Simulation summary

r2SCAN+rVV10 predicts that Pt₃Tl (Pm3̄m) has a volume per atom of 16.5 Å3/atom.
r2SCAN+rVV10 predicts that scheelite-type SrCrO₄ has a crystallographic density Dx of 4.14 g/cm^3, a formation energy ΔEcp relative to the most competing phases of 10 meV/atom and a cohesive energy of 5.43 eV per atom. In experiments on SrCrO4 (monoclinic, P21/c), the density is 3.895 g/cm³ (288 K).